| compound | method | remark | standard deviation over sites of the Fermi level, counted upwards from the conduction band minimum, at which the ion takes two electrons and parts into a neutral O vacancy and a distant ion (charge +1) [eV] |
|---|---|---|---|
| F_O defect in a-In-Ga-Zn-O with a cation ratio of In:Ga:Zn = 1:3:6 | hybrid DFT (HSE06) | a learned potential made the glass; not checked against measurements; some of the neutral vacancies are shallow in r2SCAN, and may ionise in a larger cell | 0.24 |
| F on O's site in amorphous In-Ga-Zn oxide (In:Ga:Zn = 1:4:1) | DD-PBE0 | a learned potential made the glass; not checked against measurements; some of the neutral vacancies are shallow in r2SCAN, and may ionise in a larger cell | 0.29 |